Computed values

Within r²SCAN, the carbon-carbon pair (C$_{O}$–C$_{O}$) in alpha-Al$_2$O$_3$ (R-3c, rhombohedral) (charge state +2) (remark: such values missed their lab check, which had only other elements) is found to have an initial-state Al 2p core-level shift ΔE$_B$ with respect to the perfect crystal for the atom at 1.9 Å from the defect centre of 1.13 eV, an initial-state Al 2p core-level shift ΔE$_B$ with respect to the perfect crystal for the atom at 2.3 Å from the defect centre of 1.01 eV, an initial-state Al 2p core-level shift ΔE$_B$ with respect to the perfect crystal for the atom at 2.5 Å from the defect centre of 0.99 eV, an Al 2p binding energy shift from the defect-free crystal in the initial-state approximation, for one atom 2.6 Å from the defect centre (lower value of 2 site types at this distance) of 0.81 eV, an initial-state ΔE$_B$(Al 2p) w.r.t. perfect crystal (one atom at r = 2.6 Å from defect center, higher-valued of 2 site types at this r) of 1.24 eV and an initial-state Al 2p core-level shift ΔE$_B$ with respect to the perfect crystal for the atom at 2.9 Å from the defect centre of 0.98 eV.